Q: What does transition-state theory on rev-vdW-DF2//r2SCAN+rVV10 give for the reaction FC6H4NH2 → C6H5FN* + H* (by N-H scission) on W(110) (clean surface) (1.13 nm² cell, gas at 10 Pa) (remark: this method missed its lab check on sticking probabilities)?
A: The Arrhenius activation energy at 250 °C, relative to the adsorbed state is 0.73 eV, the log10(k/s⁻¹) from the adsorbed state at 250 °C is 6.5, the log10(k_rev/s⁻¹) at 250 °C is 3.2 and the log10 γ (γ = reaction probability per collision) at 250 °C is 0.0.

Task: estimate the transition-state theory on optB88-vdW//r2SCAN+rVV10 result for the reaction Ru(chd)(CO)2* + H2 → Ru(chd)(CO)2(H2) (which leaves the surface) on amorphous SiO2 with 4.1 OH per nm², carrying the product of Ru(chd)(CO)3 → Ru(chd)(CO)2* + CO (1.45 nm² cell, gas at 10 Pa) (remark: not checked against measurements; a higher saddle may lie on the way; one patch of a glass that a learned potential made; the precursor's own reaction is doubtful; the slab has a lower form).
Answer: Arrhenius activation energy at 250 °C, relative to the adsorbed state 0.19 eV, log10(k/s⁻¹) from the adsorbed state at 250 °C 9.8, log10(k_rev/s⁻¹) at 250 °C 11.3 and log10 γ (γ = reaction probability per collision) at 250 °C -3.5

Task: estimate the transition-state theory on rev-vdW-DF2//r2SCAN+rVV10 result for the reaction O-H* + Hf(OtBu)4 → O-Hf(OtBu)3* + tBuOH (Hf(OtBu)4 = tetrakis(tert-butoxo)hafnium) at a full inhibitor layer of bis(dimethylamino)dimethylsilane (bound by SiMe2(NMe2)2 + H* → SiC4H12N* + C2H7N; 1.7 per nm²) on amorphous HfO2 with 6.7 OH/nm² (1.19 nm² cell, gas at 10 Pa) (remark: not checked against measurements; a higher saddle may lie on the way; a surface atom is drawn up, over an unknown barrier; an unconfirmed saddle; crowded by its periodic images; one patch of a glass that a learned potential made; with estimated vibrations).
Answer: Arrhenius activation energy at 250 °C, relative to the adsorbed state 1.64 eV and log10(k/s⁻¹) from the adsorbed state at 250 °C -3.0

Q: What does transition-state theory on rev-vdW-DF2//r2SCAN+rVV10 give for the reaction N-H* + RuCpEt(CO)2 → N-RuEt(CO)2* + CpH (RuCpEt(CO)2 = dicarbonyl(cyclopentadienyl)(ethyl)ruthenium) at a full inhibitor layer of acetylacetone (enol) (bound by Hacac + NH2* → C5H7O2* + NH3; 3.4 per nm²), less one molecule per cell, on a-Si3N4 slab terminated by NH2 (4.3 nm⁻²) and NH (4.3 nm⁻²) (1.16 nm² cell, gas at 10 Pa) (remark: not checked against measurements; an unconfirmed saddle; its edge-sharing tetrahedra may be unusually reactive; one patch of a glass that a learned potential made; the slab has a lower form; with estimated vibrations)?
A: The Arrhenius activation energy at 250 °C, relative to the adsorbed state is 2.54 eV, the log10(k/s⁻¹) from the adsorbed state at 250 °C is -12.1, the log10(k_rev/s⁻¹) at 250 °C is 9.9 and the log10 γ (γ = reaction probability per collision) at 250 °C is -23.6.

Q: What does transition-state theory on r2SCAN+rVV10 give for the reaction Ru(EtCp)2 → C14H17Ru* + H* (by C-H scission; Ru(EtCp)2 = bis(ethylcyclopentadienyl)ruthenium) at a full inhibitor layer of 1,3-dimethylimidazol-2-ylidene (bound by IMe → C5H7N2* + ½ H2; 3.4 per nm²), less one molecule per cell, on Cu(111) (clean surface) (1.48 nm² cell, gas at 10 Pa) (remark: not checked against measurements; an unconfirmed saddle; with estimated vibrations)?
A: The Arrhenius activation energy at 250 °C, relative to the adsorbed state is 1.48 eV, the base-10 logarithm of the Arrhenius A factor for reaction from the adsorbed precursor state in s⁻¹ at 250 °C is 13.9, the log10(k/s⁻¹) from the adsorbed state at 250 °C is -0.3, the log10(k_rev/s⁻¹) at 250 °C is 5.4 and the log10 γ (γ = reaction probability per collision) at 250 °C is -11.2.

Q: What does transition-state theory on rev-vdW-DF2//r2SCAN+rVV10 give for the reaction O-H* + MoF6 → O-MoF5* + HF at a full inhibitor layer of (dimethylamino)trimethylsilane (bound by SiMe3(NMe2) + H* → SiC3H9* + C2H7N; 2.7 per nm²), less one molecule per cell, on amorphous Al2O3 with 7.2 OH per nm² (1.11 nm² cell, gas at 10 Pa) (remark: not checked against measurements; one patch of a glass that a learned potential made; the slab has a lower form; with estimated vibrations)?
A: The Arrhenius activation energy at 400 °C, relative to the adsorbed state is 0.64 eV, the log10(k/s⁻¹) from the adsorbed state at 400 °C is 8.5, the log10(k_rev/s⁻¹) at 400 °C is 4.3 and the log10 γ (γ = reaction probability per collision) at 400 °C is -4.3.

Q: What does transition-state theory on HSE06-D3(BJ)//r2SCAN+rVV10 give for the reaction [C6H5N]H* + HfCl4 → [C6H5N]HfCl3* + HCl at a full inhibitor layer of aniline (bound by aniline + OH* → C6H6N* + H2O; 3.9 per nm²) on amorphous Ta2O5 with 4.7 OH/nm² (1.27 nm² cell, gas at 10 Pa) (remark: not checked against measurements; one patch of a glass that a learned potential made; the slab has a lower form; with estimated vibrations)?
A: The Arrhenius activation energy at 250 °C, relative to the adsorbed state is 2.01 eV, the log10(k/s⁻¹) from the adsorbed state at 250 °C is -6.3, the log10(k_rev/s⁻¹) at 250 °C is 10.2 and the log10 γ (γ = reaction probability per collision) at 250 °C is -16.7.

Q: What does transition-state theory on rev-vdW-DF2//r2SCAN+rVV10 give for the reaction [C4H9S]* + MoOCl4 → Cl* + [C4H9S]MoOCl3 at a full inhibitor layer of butanethiol (bound by BuSH → C4H9S* + ½ H2; 5.6 per nm²) on bare TiN(100) slab (1.78 nm² cell, gas at 10 Pa) (remark: not checked against measurements; from a constrained structure, not a true saddle; its electronic state is in doubt; the adsorbed precursor is ionized, so this holds only at about one per cell; the products lie above the transition state; the reference layer relaxed to a lower form; the top may be a constrained point on the way into the layer; with estimated vibrations)?
A: The Arrhenius activation energy at 400 °C, relative to the adsorbed state is 2.23 eV and the log10(k/s⁻¹) from the adsorbed state at 400 °C is -5.8.

Task: estimate the transition-state theory on r2SCAN+rVV10 result for the reaction Mo(NtBu)2(NMe2)2 → C12H29MoN4* + H* (by C-H scission; Mo(NtBu)2(NMe2)2 = bis(tert-butylimido)bis(dimethylamido)molybdenum) on bare Ru(0001) (1.57 nm² cell, gas at 10 Pa) (remark: this method missed its lab check on sticking probabilities; with estimated vibrations).
Answer: Arrhenius activation energy at 250 °C, relative to the adsorbed state 0.31 eV, base-10 logarithm of the Arrhenius A factor for reaction from the adsorbed precursor state in s⁻¹ at 250 °C 14.0, log10(k/s⁻¹) from the adsorbed state at 250 °C 11.0, log10(k_rev/s⁻¹) at 250 °C 3.3 and log10 γ (γ = reaction probability per collision) at 250 °C 0.0

Q: What does transition-state theory on rev-vdW-DF2//r2SCAN+rVV10 give for the reaction O-H* + HfCl4 → O-HfCl3* + HCl at a full inhibitor layer of (dimethylamino)trimethylsilane (bound by SiMe3(NMe2) + H* → SiC3H9* + C2H7N; 3.0 per nm²), less one molecule per cell, on hydroxylated monoclinic ZrO2(-111) with 4.5 bridging OH nm⁻² (1.33 nm² cell, gas at 10 Pa) (remark: not checked against measurements; with estimated vibrations)?
A: The Arrhenius activation energy at 250 °C, relative to the adsorbed state is 0.61 eV, the log10(k/s⁻¹) from the adsorbed state at 250 °C is 7.3, the log10(k_rev/s⁻¹) at 250 °C is 7.5 and the log10 γ (γ = reaction probability per collision) at 250 °C is 0.0.